We ran DFT-PBEsol on the band of the O-H stretch of hydrogen-bonded OH bonded to Si (one mode per cell) at the reacting site after the step O-HfCl(OH)2* + H2O → O-Hf(OH)3* + HCl (earlier: HfCl4 binds at O-H and loses Cl as HCl, then H2O replaces the grafted group's Cl with OH, releasing HCl (twice)) on (101) surface of α-cristobalite SiO$_2$ with 4.9 Q³ silanols/nm² (simulation cell of 1.6 nm²) (remark: not checked against measurements; the product may have lower forms; rough, from few k-points) and found that its infrared intensity (per cell, summed over both in-plane directions) is 1800 km/mol.
We ran HISS + transition-state theory with a kT/h prefactor on a Si dangling bond (backed by three C) near the interface of Al2O3 on 4H-SiC(0001) (0.9 Å into the 4H-SiC from interface 1, the Si face, (0001), of 4H-SiC against Al2O3, total charge 0, reaction: Si-H → bare Si + H on a nearby anion) (remark: one path at one site in one model; the same calculation in HSE06 missed its lab check) and found that its log10 of the zero-point-corrected forward rate per second (at 125 °C) is -19.1 and its log10 of the zero-point-corrected forward rate per second (at 400 °C) is -5.8.
When a nearest-neighbor F$_\text{O}$–Ti$_\text{Hf}$ pair in ordered Hf$_{0.5}$Zr$_{0.5}$O$_2$ in Pc, monoclinic (polar orthorhombic phase, Hf and Zr in alternate (001) planes, charge -1, spin 1, on the O site with 2 Hf and 1 Zr at a mean 2.11 Å, about C1 symmetry, nucleus: Ti with 6 O at 2.16 to 2.40 Å and 1 F at 2.19 Å, part of the defect and with the most spin) is calculated with PBEsol on HSE06 geometries (remark: not checked against measurements), the quadrupole coupling eQVzz/h of ⁴⁷Ti is -23.1 MHz.
We ran DFT-HSE06 on interstitial H near the interface of pseudomorphic Ge on Si(001) (4.1 Å into the Si from interface 1, bonded to 2 Si at charge +1, bonded to 1 Si at charge -1, Fermi level at the VBM of Ge, against H2 molecules) (remark: one site in one model; not checked against measurements) and found that its formation energy (charge 0) is 1.81 eV and its formation energy (charge -1) is 1.47 eV.
We ran HSE06 (partly with r2SCAN force constants) + T-matrix and Boltzmann transport on a Ta$_\text{i}$ center in zinc-blende boron phosphide in F$\bar{4}$3m, cubic (+1 charge state, excluding phonon scattering by free carriers) (remark: the same calculation in r2SCAN missed its lab check on dopants that give free carriers; from a small supercell, whose images affect the defect strongly) and found that its threshold defect concentration (lowering the lattice thermal conductivity at 300 K by 10%) is 5.1e+17 cm⁻³ and its threshold defect concentration (lowering the lattice thermal conductivity at 300 K by 50%) is 8.2e+18 cm⁻³.
We ran r2SCAN+rVV10 on r2SCAN geometries on an extra Ir atom in amorphous Zr2Al2O7 (Fermi level at mid-gap) (remark: not checked against measurements; a learned potential made the glass) and found that its most stable charge state is 1 e.
When the reaction O-InEt2* + H2O → O-InEt(OH)* + C2H6 (co-reactant's ligand exchange; following O-H* + InEt3 → O-InEt2* + C2H6; the grafted In is bonded to one O and one OH of the surface) on hydroxylated wurtzite ZnO(0001) surface with a bridging OH density of 5.6 nm⁻² (surface supercell of 1.08 nm²) is calculated with r2SCAN+rVV10 (remark: the polar slab has an unscreened field; the saddle covers only a later part of the step), the In-O distance at the transition state (a bond that the reaction forms) is 2.13 Å, the H-O distance at the transition state (a bond that the reaction forms) is 0.97 Å, the H-C distance at the transition state (a bond that the reaction forms) is 1.37 Å, the O-H distance at the transition state (a bond that the reaction breaks, shorter of two) is 1.30 Å, the O-H distance at the transition state (a bond that the reaction breaks, longer of two) is 2.02 Å and the In-C distance at the transition state (a bond that the reaction breaks) is 2.43 Å.
We ran DD-PBE0 on HSE06 geometries on a nearest-neighbor La$_\text{Al}$–Si$_\text{Al}$ pair in alpha-alumina (charge 0, spin 1/2, about C1 symmetry, nucleus: O with 3 Al at 1.81 to 2.01 Å, 2.35 Å from the atom with the most spin) (remark: this charge is never the stable one) and found that its isotropic ¹⁷O hyperfine coupling a is -104 MHz, its axial ¹⁷O hyperfine coupling b (A∥ = a + 2b) is -12.8 MHz, its quadrupole coupling eQVzz/h of ¹⁷O is 2.15 MHz and its net spin on the atom (in its Voronoi cell) is 0.094 electrons.
When Si on Al's site near the interface of amorphous Al2O3 on amorphous SiO2 (1.0 Å into the amorphous Al2O3 from interface 2, at a site bonded to 4 O) is calculated with DFT-HSE06 (remark: one site in one model), the net spin moment (charge state +1) is 0.00 μB, the length of the Si atom's shortest bond, to O (charge state +1) is 1.582 Å and the intrinsic atomic orbital (IAO) charge of the Si atom (charge state +1) is 1.80 e.
We ran HSE06 on r2SCAN geometries on an O atom (bonded to 3 Ga at 1.82 to 1.91 Å) in amorphous Ga-Zn oxide (Ga:Zn = 5:1) (defect-free, quenched sample 5) (remark: such values missed their lab check; a learned potential made the glass) and found that its quadrupole coupling C_Q of ¹⁷O is 6.27 MHz.
When a Ga atom (bonded to 5 O; 2.96 Å from the defect) at interstitial H (charge -1; as a hydroxyl; nearest metals Zn at 2.2 Å, Zn at 2.5 Å, Ga at 2.7 Å, Ga at 2.8 Å and Ga at 3.0 Å) in amorphous gallium-zinc oxide (1:1 Ga:Zn) is calculated with LAK on r2SCAN geometries (remark: such values missed their lab check; a learned potential made the glass; metals trap two of the electrons), the quadrupole coupling C_Q of ⁷¹Ga is -19.7 MHz.
We ran DFT-PBEsol on lanthanum-doped tetragonal HfO$_2$ (space group P42/nmc) with La on 6.25% of its cation sites and compensating vacancies on 1.56% of its O sites (epitaxially strained to the (111) plane of the polar phase at +3% biaxial strain, in its own lowest-energy orientation, single Hf$_{30}$La$_2$O$_{63}$ SQS) (remark: not checked against measurements; the tetragonal cell is distorted, and is tetragonal only on average) and found that its mean optical permittivity is 5.02.
We ran DFT-r2SCAN on InAs in F-43m (under a constant hydrostatic tension of 2 GPa, in shear on (111) along [11-2], other stresses relaxed, stress and strain counted from the hydrostatic state) (remark: on a k-mesh that may miss the band edges) and found that its theoretical band gap (at 17.5% shear strain) is 0.16 eV, its theoretical band gap (at 21% shear strain) is 0.17 eV, its theoretical band gap (at 24.5% shear strain) is 0.16 eV, its theoretical band gap (at 28% shear strain) is 0.00 eV, its theoretical band gap (at 31.5% shear strain) is 0.00 eV and its theoretical band gap (at 35% shear strain) is 0.00 eV.
We ran DFT-HSE06 on an O vacancy near the SiO$_2$/4H-SiC interface on the polar basal-plane faces (5.6 Å into the amorphous SiO2 from interface 2, the C face, (000-1), of 4H-SiC against SiO2, total charge 0, reaction: Si-Si + a free H atom → Si• + H-Si, or a bridge of H) (remark: one path at one site in one model; not checked against measurements) and found that its energy of the initial state relative to the neutral site alone and a free H atom is 0.05 eV, its energy of the transition state relative to the neutral site alone and a free H atom is 0.20 eV and its energy of the final state relative to the neutral site alone and a free H atom is -1.01 eV.
When the reaction cyclo[CH(SiI3)CHCHCHCH]* → (Cp)* + SiI3* on Si-terminated C49-TiSi2(021) (axes a < c < b) is calculated with harmonic transition-state theory on rev-vdW-DF2 (remark: this method missed its lab check on barriers; the surface itself rearranges; an adsorbate has partly split), the log10 of the backward rate constant in s⁻¹ (300 °C, per site at unit coverages) is -1.7.
We ran r2SCAN+rVV10 on bare Rh(100) following sulfur adsorption, 10.5 × 10¹⁴ cm⁻² S added (cell area 1.15 nm²) (remark: a rebuilt layer, which a real surface needn't reach; from a provisional projection; its electronic state is in doubt; r2SCAN+rVV10's magnetism here may be an artefact) and found that its mean S-Rh ICOHP (added S bonded to 4 Rh) is -2.73 eV and its mean S-Rh bond order ICOBI (added S bonded to 4 Rh) is 0.44.
We ran DFT-PBEsol on Pca2₁ HfO$_2$ with Y on 6.25% and Ta on 6.25% of the cation sites ((001) film, 0% biaxial strain, Hf$_{28}$Y$_2$Ta$_2$O$_{64}$ SQS cell, homogeneous polarization switching via Pbcm with O crossing the cation planes) (remark: not checked against measurements) and found that its switching barrier is 164.6 meV per formula unit, its energy of the reversed state relative to the start, with the dopants left in place is 0.0 meV per formula unit and its spontaneous polarization (half the charge switched along c) is 67.9 μC/cm².
We ran LAK on r2SCAN geometries on a Zn atom (bonded to 5 O; to 4 O without the defect; 2.50 Å from the defect) at interstitial H (charge -1; as a hydroxyl; nearest metals Zn at 2.5 Å, In at 2.7 Å, In at 2.8 Å, In at 3.0 Å and Zn at 3.1 Å) in amorphous In-Ga-Zn oxide (In:Ga:Zn = 2:1:2) (remark: such values missed their lab check; a learned potential made the glass; metals trap two of the electrons, and in HSE06 such forms are almost never as stable as charge +1; includes a lasting rearrangement of the glass) and found that its quadrupole coupling C_Q of ⁶⁷Zn is -17.5 MHz.
We ran DFT-r2SCAN on Nb impurity in tantalum disilicide in P6$_2$22, hexagonal (rich limits from the elemental reference phases or the onset of spontaneous vacancy formation, neglecting secondary compound phases) (remark: this method missed its lab check; this route is in doubt) and found that its equilibrium activation energy of diffusion by Ta vacancies, from its most stable site (Ta-rich) is 9.08 eV and its equilibrium activation energy of diffusion by Ta vacancies, from its most stable site (Si-rich) is 7.70 eV.
We ran optB88-vdW//rev-vdW-DF2 on H$_2$O_ads + I_ads → HI_ads + OH_ads on the ScSi(010) surface (axes c < a < b) terminated by both Sc and Si (remark: the same calculation in rev-vdW-DF2 missed its lab check) and found that its activation barrier from the separately adsorbed reactants is 1.05 eV.
We ran DFT-r2SCAN on an O atom (bonded to 1 In and 2 Ga; 3.60 Å from the defect) at interstitial H (charge -1; as a hydroxyl; nearest metals In at 2.4 Å, Ga at 2.6 Å, In at 2.8 Å, Ga at 3.1 Å and Ga at 3.3 Å) in amorphous indium-gallium oxide (1:1 In:Ga) (remark: not checked against measurements; a learned potential made the glass; metals trap two of the electrons, and in HSE06 such forms are almost never as stable as charge +1; without the cell's charged background, about 0.2 eV higher per unit of positive charge; with the core hole its sign may differ) and found that its initial-state O 1s binding-energy shift (relative to its element's mean in the defect-free film) is -0.08 eV and its initial-state O 1s binding-energy shift (relative to the same atom without the defect) is 0.35 eV.
We ran HSE06 on r2SCAN geometries on an O atom (bonded to 4 In at 2.16 to 2.24 Å) in amorphous In2O3 (defect-free, quenched sample 7) (remark: such values missed their lab check; a learned potential made the glass) and found that its quadrupole coupling C_Q of ¹⁷O is 3.16 MHz.
When diffusion of interstitial Ar in AlSc in Pm$\bar{3}$m, cubic (exposed to argon at 1 bar, assuming the solute remains dilute and no compound precipitates) is calculated with r2SCAN+rVV10 + harmonic transition-state theory on rescaled r2SCAN geometries and vibrations (remark: not checked against measurements; the whole cell distorts at a saddle, so it may depend much on the cell's size), the log10 of the permeability in atoms/(m s) (100 °C) is -93.6, the log10 of the permeability in atoms/(m s) (400 °C) is -44.8 and the log10 of the permeability in atoms/(m s) (800 °C) is -22.0.
When a C atom (bonded to 3 H and N; one of 8 alike) of intact adsorbed Hf(NMe2)4 on clean Pt(111) (coverage 0.94 × 10¹⁴ cm⁻²) is calculated with PBEsol ΔSCF on r2SCAN+rVV10 geometries (remark: not checked against measurements), the core-level C 1s binding-energy shift (relative to C bonded to 3 H and N in gaseous Hf(NMe2)4, a mean over 8 such atoms, after adding the adsorbate-free surface's work function) is -0.50 eV.
We ran DD-r2SCAN on a nearest-neighbor V$_\text{Be}$–V$_\text{Be}$ pair in wurtzite beryllium oxide in P6$_3$mc, hexagonal (lowest-energy configuration for each charge state) (remark: not checked against measurements) and found that its relaxation volume (charge -2, Fermi level at the valence band top) is 7.0 Å³, its relaxation volume (charge -2, Fermi level at the conduction band bottom) is -9.3 Å³, its slope of the formation energy with tensile biaxial strain in the (001) plane (charge -2, Fermi level at the valence band top) is -249 meV/%, its slope of the formation energy with tensile strain under uniaxial stress along [100] (charge -2, Fermi level at the valence band top, minimum over orientations) is -104 meV/% and its slope of the formation energy with tensile strain under uniaxial stress along [100] (charge -2, Fermi level at the valence band top, maximum over orientations) is -86 meV/%.
When the layered Ruddlesden-Popper perovskite Ba$_4$Hf$_3$O$_{10}$ (biaxially strained (001) film (-2%), Cmce phase, ideal Ruddlesden-Popper axes with a ≤ b) is calculated with DFT-PBEsol (remark: the same calculation in PBEsol on the r2SCAN+rVV10 structure missed its lab check), the optical permittivity along a is 4.60, the optical permittivity along b is 4.60 and the optical permittivity along c is 4.63.
We ran r2SCAN+rVV10//rev-vdW-DF2 on the surface reaction SiCl$_4$(a) → SiCl$_3$(a) + Cl(a) on the Si termination of Mo$_3$Si(110) in the presence of 5.9 preadsorbed Si atoms per nm² (A = 1.35 nm²) (remark: not checked against measurements) and found that its reaction energy (each species adsorbed separately) is 0.19 eV.
We ran r2SCAN with half a core hole on an O atom (of a hydroxyl; neighbours Ga at 2.04 Å (which has 5 O), Zn at 2.08 Å (4 O); H at 0.979 Å; 0.98 Å from the defect) at interstitial H (charge +1; as a hydroxyl; nearest metals Ga at 2.4 Å, Zn at 2.5 Å, Zn at 2.6 Å, Zn at 2.8 Å and Ga at 2.9 Å) in amorphous Ga-Zn oxide (Ga:Zn = 1:2) (1 eV broadening, energy scale calibrated to ZnO's measured peak) (remark: such values missed their lab check; a learned potential made the glass; includes a lasting rearrangement of the glass) and found that its onset of the O K-edge absorption (where the cross-section reaches 0.25 Mb) is 533.58 eV, its centroid of the O K-edge absorption (over 528 to 548 eV) is 539.91 eV, its peak energy of the O K-edge absorption (1st of 2 peaks) is 535.1 eV and its peak energy of the O K-edge absorption (2nd of 2 peaks) is 539.2 eV.
When a Zn atom (bonded to 4 O at 1.87 to 2.08 Å) in amorphous indium gallium zinc oxide with an atomic ratio of In:Ga:Zn = 2:1:3 (quenched sample no. 4, free of defects) is calculated with DFT-r2SCAN (remark: such values missed their lab check; a learned potential made the glass; the sign means little, as η is near 1), the quadrupole coupling C_Q of ⁶⁷Zn is -26.5 MHz and the field-gradient asymmetry η is 0.93.
We ran PBEsol ΔSCF on r2SCAN geometries on a Ti atom (bonded to 1 O at 2.08 Å, 1 C at 2.10 Å and 4 Al at 2.73 to 3.08 Å; bonded to the added O; 1.8 Å into the electrode from the electrode's outer plane) at O on C's site (2.0 Å into the electrode from the electrode's outer plane) in a stack of amorphous HfO2 between Ti3AlC(001) electrodes (remark: atoms' shifts narrowly missed their lab check; one small model of the interface; the stack's own moments are left out) and found that its core-level Ti 2p3/2 binding energy (from the Fermi level, calibrated to one measured line) is 454.74 eV, its core-level Ti 2p binding-energy shift (relative to the mean line inside the electrode without the defect) is 0.12 eV, its initial-state part of the Ti 2p shift (relative to the mean line inside the electrode without the defect) is 0.18 eV and its final-state (screening) part of the Ti 2p shift (relative to the mean line inside the electrode without the defect) is -0.06 eV.
When the loss of one O atom from adsorbed CCCH(O)O to the Ir(100) surface, leaving CCCHO* and O* is calculated with harmonic transition-state theory on RPBE//rev-vdW-DF2, the log10 of the forward rate constant in s⁻¹ (200 °C) is 13.0, the log10 of the forward rate constant in s⁻¹ (300 °C) is 13.1, the log10 of the forward rate constant in s⁻¹ (400 °C) is 13.1 and the log10 of the backward rate constant in s⁻¹ (300 °C, per site at unit coverages) is 4.6.
When an O atom (bonded to 3 In and 1 Ga; to 3 In and 1 Zn without the defect; 2.94 Å from the defect) at interstitial H (charge -1; as a hydroxyl; nearest metals In at 2.3 Å, Zn at 2.3 Å, Zn at 2.6 Å, In at 2.7 Å and In at 2.8 Å) in amorphous indium gallium zinc oxide with an atomic ratio of In:Ga:Zn = 3:1:1 is calculated with DFT-r2SCAN (remark: not checked against measurements; a learned potential made the glass; it may ionize in a larger cell; metals trap two of the electrons, and in HSE06 such forms are almost never as stable as charge +1; without the cell's charged background, about 0.2 eV higher per unit of positive charge; with the core hole its sign may differ), the initial-state O 1s binding-energy shift (relative to its element's mean in the defect-free film) is 0.39 eV and the initial-state O 1s binding-energy shift (relative to the same atom without the defect) is -0.11 eV.